Calculated properties

Q: What does r2SCAN give for Ta2CuCS2 (P3m1)?
A: The bulk modulus is 170 GPa.

Task: estimate the PET-OMat-S (machine-learned potential) result for NiCo3 (I4/mmm, #139).
Answer: bulk modulus 175 GPa

Task: estimate the r2SCAN result for In2CuPt2MnTi2 (P-4m2, #115) (using the Ti2MnPt2CuAl2 cell parameters).
Answer: bulk modulus 281 GPa

Q: What does SevenNet-l3i5+D3(BJ) (machine-learned potential) give for SnZn4GeO8 (C2/m, #12)?
A: The bulk modulus is 155 GPa.

Task: estimate the r2SCAN result for Sc8Si4TeSe3 (R-3m, #166).
Answer: bulk modulus 77 GPa

Q: What does SevenNet-l3i5 (machine-learned potential) give for Ni5In3 (Cmmm)?
A: The bulk modulus is 133 GPa.

Task: estimate the rVV10 result for BiSb3P4O4 (P1, #1).
Answer: bulk modulus 20 GPa

Q: What does r2SCAN give for BiRbS2 (R3m, #160)?
A: The bulk modulus is 41 GPa.

Q: What does r2SCAN give for PbY4PTe2 (Imma, #74)?
A: The bulk modulus is 66 GPa.

Task: estimate the SevenNet-l3i5 (machine-learned potential) result for Ga3B3As4P2 (P3m1, #156).
Answer: bulk modulus 83 GPa

Q: What does SevenNet-l3i5 (machine-learned potential) give for CoRuTa2 (P4/mmm, #123)?
A: The bulk modulus is 254 GPa.

Task: estimate the PBEsol result for CuYS2 (P3m1, #156).
Answer: bulk modulus 86 GPa

Q: What does optB88-vdW give for CdKRbTe (F-43m, #216)?
A: The bulk modulus is 19 GPa.

Q: What does SevenNet-l3i5+D3(BJ) (machine-learned potential) give for HfGeO4 (I-4m2, #119)?
A: The bulk modulus is 174 GPa.
Experimentally, HfGeO4 (I41/a) has a bulk modulus of 242 GPa.

Q: What does MACE-MPA-0 (machine-learned potential) give for Zn5SeTe4 (I-4)?
A: The bulk modulus is 47 GPa.

Q: What does PBEsol give for GaAl4BP6 (P3m1) (on the lattice of GaAl4BAs6)?
A: The bulk modulus is 53 GPa.